[r²SCAN+rVV10] SiMe3Cl adsorbed on bare Ti(0001), coverage 0.84 per nm², intact (remark: the slab's magnetism is unchecked; the slab's magnetism is probably much exaggerated; at best metastable, as a reacted form is lower in r2SCAN+rVV10): work function change on adsorption = -1.21 eV, magnitude of the adsorbate's Hirshfeld spin moment = 0.41 μB
[r²SCAN+rVV10] adsorbed methanol on the bare (111) surface of aluminum, molecularly adsorbed at 0.91 per nm²: work function change on adsorption = -0.82 eV